Simulation summary

B1 ZnSe was studied in r2SCAN, where its Zn 3d partial density of states at the Fermi level per eV per Zn atom equals 0.020 and its Se 4p partial density of states at the Fermi level per eV per Se atom equals 0.39.
Within HSE06, RbNaCd3O4 in #8 is found to have a calculated band gap of 1.78 eV.
Within r²SCAN+SOC, C17H18O3S in #2 is found to have a band gap E_g including spin-orbit coupling (r2SCAN) of 3.67 eV.
Sc2Cu2Zn3 in C2/m was studied in r2SCAN, where its Im ε_inter at ħω = 0.5 eV equals 91, its Im ε_inter at ħω = 0.75 eV equals 72, its Im ε_inter at ħω = 1 eV equals 45, its Im ε_inter at ħω = 1.25 eV equals 31, its Im ε_inter at ħω = 1.5 eV equals 22 and its Im ε_inter at ħω = 2 eV equals 16.
CsMgCo2Br8 in #2 was studied in HSE06, where its calculated minimum vertical gap between the valence and conduction bands equals 0.33 eV.
Within r²SCAN+rVV10, La6Sn2GeTe3 in #12 is found to have a N(E_F) including spin-orbit coupling of 0.15 per eV per atom.
Within r2SCAN, PrAg2Si2 in I4/mmm is found to have a 11 component of the elastic stiffness tensor in Voigt notation of 172 GPa, a 12 component of the elastic stiffness tensor in Voigt notation of 54.1 GPa, a 13 component of the elastic stiffness tensor in Voigt notation of 72.2 GPa, a 33 component of the elastic stiffness tensor in Voigt notation of 169 GPa, a 44 component of the elastic stiffness tensor in Voigt notation of 76.0 GPa and a 66 component of the elastic stiffness tensor in Voigt notation of 53.9 GPa.
LiIn5Cl6 in C2/m was studied in r²SCAN+rVV10, where its formation energy per atom equals -1.14 eV per atom.